PaBiLi2O6 (R-3) was studied in r2SCAN, where its formation energy per atom equals -2.4 eV atom⁻¹.
Within r2SCAN, Ta4Mo3Fe (Pmmm) is found to have a plasma frequency ωp of 4.95 eV, a r.m.s. Fermi speed of 5.43 ×10⁵ m/s, an interconnect figure of merit ρλ of 11.9 ×10⁻¹⁶ Ω m², a lowest plasma frequency ωp of 3.31 eV, a maximum Drude plasma frequency of 5.86 eV and a ρ0λ along the best axis of 8.66 ×10⁻¹⁶ Ω m².
Within r2SCAN, Rh2IrTe6 (C2/m) is found to have a calculated SOC-corrected band gap of 0.00 eV.
KMnF3 (Pnma) was studied in r2SCAN+U, where its b-axis hole effective mass equals 12 m_e, its hole effective mass along a equals 12 m_e and its hole eff. mass (c direction) equals 13 m_e.
Within r2SCAN+rVV10, InMnAg2Se4 (I-4) is found to have a formation energy per atom of -0.5 eV atom⁻¹.
Within r2SCAN+SOC, Al2MgTeSe3 (P1) is found to have an energy separation of the spin-split valence bands of 7 meV, a linear spin-splitting coefficient for holes of 0.13 eV Å, a CB spin splitting of 0.00 meV and a CB spin-splitting coefficient α of 0.08 eV Å.
δ-elemental gallium (R-3m) was studied in r2SCAN, where its gallium 4s occupation number per atom equals 1.1, its DOS-weighted average of E − EF over occupied Ga 4s states equals -5.65 eV, its gallium 4p occupation number per atom equals 1.8 and its DOS-weighted average of E − EF over occupied Ga 4p states equals -4.26 eV.
AuBi3O7 (C2221) was studied in r2SCAN, where its oxygen 2p occupation number per atom equals 4.9 and its DOS-weighted average of E − EF over occupied O 2p states equals -3.23 eV.